Computed values

According to r2SCAN+rVV10, (1,3-cyclohexadiene)(p-cymene)ruthenium adsorbed on a full inhibitor layer of (dimethylamino)trimethylsilane (bound by SiMe3(NMe2) + H* → SiC3H9* + C2H7N; 0.7 per nm²) on methylated amorphous SiO2 as a model for SiOCH, with 2.8 Si–CH3 nm⁻² and 1.4 OH nm⁻² (in-plane cell area 1.45 nm²) (remark: not checked against measurements; one patch of a glass that a learned potential made; the slab may have a lower form) has a molecular adsorption energy (negative if bound) of -0.81 eV.
At the optB88-vdW//r2SCAN+rVV10 level, MoCl5 adsorbed on a full inhibitor layer of 2,2,6,6-tetramethyl-3,5-heptanedione (enol) (bound by Hthd → C11H19O2* + ½ H2; 1.3 per nm²), less one molecule per cell, on clean Mo(110) surface (in-plane cell area 1.54 nm²) (remark: not checked against measurements; its electronic state is in doubt) shows a molecular adsorption energy (negative if bound) of -6.72 eV.
According to r2SCAN+rVV10, tetrakis(dimethylamido)hafnium adsorbed on a full inhibitor layer of benzaldehyde (bound by benzaldehyde → C7H5O* + ½ H2; 2.5 per nm²), less one molecule per cell, on clean Ru(0001) surface (in-plane cell area 1.57 nm²) (remark: not checked against measurements; the inhibitors move aside, over an unknown barrier) has a molecular adsorption energy (negative if bound) of -0.93 eV.
At the rev-vdW-DF2//r2SCAN+rVV10 level, tetrakis(dimethylamido)hafnium adsorbed on a full inhibitor layer of 1,3-diisopropylimidazol-2-ylidene (bound by IiPr → C9H15N2* + ½ H2; 1.3 per nm²), less one molecule per cell, on clean W(110) surface (in-plane cell area 1.48 nm²) (remark: not checked against measurements; its electronic state is in doubt) shows a molecular adsorption energy (negative if bound) of -2.37 eV.
According to HSE06-D3(BJ)//r2SCAN+rVV10, Hf(NO3)4 adsorbed on a full inhibitor layer of acetylacetone (enol) (bound by Hacac + NH2* → C5H7O2* + NH3; 3.4 per nm²) on amorphous Si3N4 with 4.3 NH2 and 4.3 NH per nm² (1.16 nm² cell) (remark: not checked against measurements; one patch of a glass that a learned potential made; the slab has a lower form) has a molecular adsorption energy (negative if bound) of -1.50 eV.
At the r2SCAN+rVV10 level, methanesulfonic acid adsorbed on amorphous HfO2 surface with an OH density of 6.7 nm⁻² (in-plane cell area 1.19 nm²) (remark: not checked against measurements; one patch of a glass that a learned potential made) shows a molecular adsorption energy (negative if bound) of -1.21 eV.
At the optB88-vdW//r2SCAN+rVV10 level, RuO4 adsorbed on a full inhibitor layer of HCOOH (bound by HCOOH → CHO2* + ½ H2; 5.6 per nm²), less one molecule per cell, on bare TiN(100) surface (in-plane cell area 1.78 nm²) (remark: not checked against measurements) shows a molecular adsorption energy (negative if bound) of -4.17 eV.
According to optB88-vdW//r2SCAN+rVV10, HfCl4 adsorbed on amorphous Al2O3 surface with an OH density of 7.2 nm⁻² (in-plane cell area 1.11 nm²) (remark: not checked against measurements; includes a surface proton's move; one patch of a glass that a learned potential made; the slab has a lower form) has a molecular adsorption energy (negative if bound) of -2.37 eV.